Simulation summary

amorphous form of InGaZnO4, O atom (neighbours Ga at 1.80 Å (which has 4 O), Ga at 1.88 Å (5 O), Zn at 1.92 Å (5 O)), defect-free, quenched sample 1, 1 eV broadening, energy scale calibrated to ZnO's measured peak by LAK with a full core hole on r²SCAN geometries (remark: such values missed their lab check; a learned potential made the glass) → O K-edge onset energy (σ = 0.25 Mb) 532.53 eV, centre of gravity of the oxygen K-edge X-ray absorption spectrum over 528–548 eV 538.92 eV, position of the 1st of 4 absorption peaks at the O K edge 534.6 eV, position of the 2nd of 4 oxygen K-edge absorption peaks 537.7 eV, O K-edge photoabsorption peak location (no. 3 of 4) 540.1 eV, O K-edge XAS peak position (4th of 4 peaks) 543.8 eV